Calculated properties

| crystal | system | method | remark | result |
|---|---|---|---|---|
| the gas-phase reaction Ge(NMe2)2(OiPr)2 → Ge(NMe2)2(OiPr) + OiPr | - | r2SCAN-D4//PBE0-D3(BJ) | not checked against measurements | reaction enthalpy for bond cleavage at 298 K 350.4 kJ mol⁻¹ |
| the gas-phase reaction Hf(NMe2)2 → Hf(NMe2) + NMe2 | - | r2SCAN-D4//PBE0-D3(BJ) | not checked against measurements | reaction enthalpy for bond cleavage at 298 K 378.4 kJ mol⁻¹ |
| gas-phase reaction La(OH)3 → La(OH)2 + OH | - | CCSD(T)//PBE0-D3(BJ) | not checked against measurements | reaction enthalpy for bond cleavage at 298 K 502.0 kJ mol⁻¹ |
| gas-phase reaction P(iBu)3 → P(iBu)2 + iBu | - | CCSD(T)//PBE0-D3(BJ) | - | reaction enthalpy for bond cleavage at 298 K 299.1 kJ mol⁻¹ |
| gas-phase reaction InMe2(NiPr2) → InMe2 + NiPr2 | - | CCSD(T)//PBE0-D3(BJ) | not checked against measurements | reaction enthalpy for bond cleavage at 298 K 269.2 kJ mol⁻¹ |
| gas-phase reaction IrCp(vtms)(CO) → IrCp(CO) + SiMe3(vinyl) | vtms: vinyltrimethylsilane | ωB97M(2)//PBE0-D3(BJ) | not checked against measurements; a ground state's spin is unsure | reaction enthalpy for bond cleavage at 298 K 280.6 kJ mol⁻¹ |
| gas-phase reaction BHF2 → BHF + F | - | CCSD(T)//PBE0-D3(BJ) | not checked against measurements | reaction enthalpy for bond cleavage at 298 K 719.6 kJ mol⁻¹ |
| gas-phase reaction Si(OMe)3(OtBu) → Si(OMe)3 + OtBu | - | PBE0-D3(BJ) | not checked against measurements | reaction enthalpy for bond cleavage at 298 K 497.9 kJ mol⁻¹; ΔS(298 K, 1 bar) for the reaction 199 J/(mol K) |
| gas-phase reaction GaH2Br → GaHBr + H | - | ωB97M(2)//PBE0-D3(BJ) | not checked against measurements | reaction enthalpy for bond cleavage at 298 K 327.6 kJ mol⁻¹ |
| gas-phase reaction Sn(SMe)4 → Sn(SMe)3 + SMe | - | PBE0-D3(BJ) | not checked against measurements | reaction enthalpy for bond cleavage at 298 K 264.7 kJ mol⁻¹; ΔS(298 K, 1 bar) for the reaction 185 J/(mol K) |
| gas-phase reaction AsMe2(CF3) → AsMe2 + CF3 | - | r2SCAN-D4//PBE0-D3(BJ) | - | reaction enthalpy for bond cleavage at 298 K 261.9 kJ mol⁻¹ |
| gas-phase reaction Te(SiMe3)Cl → TeCl + SiMe3 | - | ωB97M(2)//PBE0-D3(BJ) | spin-orbit coupling is treated only roughly | reaction enthalpy for bond cleavage at 298 K 283.4 kJ mol⁻¹ |